Computed values

ThRh2Si2 (I4/mmm) by r2SCAN => density 9.62 g/cm³, energy above competing phases -62 meV/atom, cohesive energy 6.37 eV/atom, states at Fermi level 0.54 per eV per atom
KOCN (Ima2) by r2SCAN => shear modulus 14.6 GPa, Young's modulus 36.7 GPa